DFT results

Mn2Ni2PdCu (I4/mmm) was studied in MACE-MPA-0 (machine-learned potential), where its G_VRH equals 41.32 GPa, its E_VRH equals 113.6 GPa, its frequency of the highest optical mode at Γ in the computed cell equals 244.2 cm^-1, its enthalpy of mixing ΔH_mix from the P4/mmm end members Mn₂Pd₃Cu and Mn₂Ni₃Cu equals 47.47 meV per atom, its Hill-averaged Poisson ratio equals 0.374 and its longitudinal wave velocity of the polycrystalline aggregate equals 4.954 km/s. Within PET-OMat-S (machine-learned potential), NiCu₃Ir₄ (Fmm2) is found to have a G_VRH of 85.28 GPa, an E_VRH of 227.5 GPa, a frequency of the highest optical mode at Γ in the computed cell of 232.9 cm^-1, an enthalpy of mixing ΔH_mix from the Pmmn end members IrNi and IrCu of 11.07 meV per atom, a Hill-averaged Poisson ratio of 0.334 and a longitudinal wave velocity of the polycrystalline aggregate of 4.639 km/s. SnGeSi₄N₈ (Pm) was studied in MACE-MPA-0 (machine-learned potential), where its G_VRH equals 79.60 GPa, its E_VRH equals 205.8 GPa, its frequency of the highest optical mode at Γ in the computed cell equals 958.6 cm^-1, its enthalpy of mixing ΔH_mix from the Pm end members SnSi₂N₄ and GeSi₂N₄ equals 15.88 meV per atom, its Hill-averaged Poisson ratio equals 0.293 and its Vickers hardness H_V from an empirical formula equals 12.02 GPa. Within PBEsol, AlCuTe₂ (P3m1) is found to have a G_VRH of 18.73 GPa, an E_VRH of 50.45 GPa, an elastic tensor component C11 of 80.06 GPa, an elastic tensor component C12 of 49.57 GPa, an elastic tensor component C13 of 31.19 GPa and an elastic tensor component C33 of 110.2 GPa. Within MACE-MPA-0 (machine-learned potential), Rh₄IrV (Cmmm) is found to have a G_VRH of 149.7 GPa, an E_VRH of 381.2 GPa, a Hill-averaged Poisson ratio of 0.274, a longitudinal wave velocity of the polycrystalline aggregate of 6.098 km/s, a transverse acoustic velocity v_T in polycrystalline form of 3.404 km/s and a Θ_D (elastic) of 467.8 K. Within MACE-MPA-0 (machine-learned potential), W₈Ta₂Ti (C2/m) is found to have a G_VRH of 116.6 GPa, an E_VRH of 311.2 GPa, a Hill-averaged Poisson ratio of 0.335, a longitudinal wave velocity of the polycrystalline aggregate of 5.213 km/s, a transverse acoustic velocity v_T in polycrystalline form of 2.598 km/s and a Θ_D (elastic) of 341.3 K. Within PET-MAD-S 1.6 (machine-learned potential), Hf2TiRh3 (P4/mmm) is found to have a G_VRH of 30.41 GPa, an E_VRH of 85.89 GPa, an elastic tensor component C11 of 176.7 GPa, an elastic tensor component C12 of 148.1 GPa, an elastic tensor component C13 of 151.0 GPa and an elastic tensor component C33 of 229.3 GPa. Within r2SCAN, Ag2Al2Se3S (C2) is found to have a G_VRH of 18.16 GPa, an E_VRH of 49.22 GPa, an enthalpy of mixing ΔH_mix from the I4̄2d end members AgAlS₂ and AgAlSe₂ of 2.858 meV per atom, a Hill-averaged Poisson ratio of 0.356, a longitudinal wave velocity of the polycrystalline aggregate of 4.137 km/s and a transverse acoustic velocity v_T in polycrystalline form of 1.958 km/s.